BaCa3Ti4O12 [Im-3m] / SevenNet-0 (machine-learned potential) / max. Γ phonon freq. (computed cell) 785.3 1/cm
BaSrTi2O6 (BST50) [Fm-3m] / PBEsol / max. Γ phonon freq. (computed cell) 780.6 1/cm
rock-salt YbS [Fm-3m] / r²SCAN / max. Γ phonon freq. (computed cell) 274.9 1/cm
LaN (lanthanum nitride) [Fm-3m] / optB88-vdW / max. Γ phonon freq. (computed cell) 320.1 1/cm
CoPtRhCuAl8 [Cmmm] / PET-OMat-S (machine-learned potential) / max. Γ phonon freq. (computed cell) 382.7 1/cm
Ba3NP [Pm-3m] / PBEsol / max. Γ phonon freq. (computed cell) 376.3 1/cm
Hg2PbSn [Cmmm] / PET-OMAD-S (machine-learned potential) (remark: doubtful: it relaxed to a cell whose proportions differ from the given one's by over 8%) / max. Γ phonon freq. (computed cell) 104.7 1/cm
Cd3F2BrCl3 [Fmm2] / PBEsol+D3(BJ) / max. Γ phonon freq. (computed cell) 527.1 1/cm
TaTe4 (tantalum tetratelluride) [P4/mcc] / SevenNet-0 (machine-learned potential) / max. Γ phonon freq. (computed cell) 122.5 1/cm
Al3GaP4 [P-43m] / GFN1-xTB (tight binding) / max. Γ phonon freq. (computed cell) 368.9 1/cm / excess enthalpy over a mechanical mixture of F-43m AlP and F-43m GaP -35.34 meV atom⁻¹
Lu6TaNbO14 [C2/m] / MACE-MPA-0 (machine-learned potential) / max. Γ phonon freq. (computed cell) 934.1 1/cm
ScSbGa2YN5 [Imm2] / PET-OMAD-S (machine-learned potential) / max. Γ phonon freq. (computed cell) 619.2 1/cm